Computed values

crystal; space group; method; electron density-of-states effective mass [m0]; N_C (300 K) [cm^-3]; energy separation to the next conduction band [eV]; effective mass of a hole (m*_h) [m0]; hole density-of-states effective mass [m0]; effective DOS N_v (T = 300 K) [cm^-3]
tetragonal Rb3TlF6; I4/mmm; r2SCAN; 0.66; 1.3e+19; 2.62; 1.5; 4.1; 2.1e+20